DFT results

compound & space group & case & method & result \\
\hline
Cu10 In1 La1 & Pmmm, No. 47 & - & DFT-r2SCAN & DOS within ~0.4 eV of E$_{F}$ 0.389 states/eV per atom \\
Hf2 Te6 Ti1 & C2/m, No. 12 & 2D sheet, 1 layer & optPBE-vdW & DOS within ~0.2 eV of E$_{F}$ 0.344 states/eV per atom \\
Be1 Cd1 P4 Si2 & I$\bar{4}$, No. 82 & - & PET-OMat-S+D3(BJ) (machine-learned potential) & volume 18.5 Å³/atom \\
Hf1 Nb1 Zr3(010) slab & P$\bar{1}$, No. 2 & 7.0 Å film & DFT-r2SCAN & average nearest-neighbor distance 2.819 Å; z$_{max}$ − z$_{min}$ of the slab's atomic positions 6.396 Å; smallest interatomic separation 2.717 Å \\
D022 vanadium trialuminide & - & Ga$_\text{V}$ center, 1 in 9 & PET-OMAD-S (machine-learned potential) & substitution energy 1.74 eV \\
InBN2 & I-42d & (110) surface, 6.3 Å film & MGGAC & ionization energy 5.05 eV \\
Au5Cu & P-62m & neutral Cu vacancy, 36-atom cell & DFT-HSE06 & DOS within ~0.4 eV of E$_{F}$ 0.278 states/eV per atom \\
Au1 In3 Pd12 & P4/mmm, No. 123 & - & BEEF-vdW & DOS within ~0.4 eV of E$_{F}$ 0.790 states/eV per atom \\